| formula | case | theory | remark | mean Bader charge on the bonded Si neighbors before the kick [e] |
|---|---|---|---|---|
| H-terminated Si(100)-(2×1) (initially one H per dimer atom) with 3.4 H atoms per nm² replaced by I | recoil ejection of I from the surface, topmost I, bonded to 1 surface Si atom, initial velocity along the outward normal, 1.18 nm² supercell, T = 0 K | r2SCAN meta-GGA | Bader's method divides the host's own bonds unreliably | 0.38 |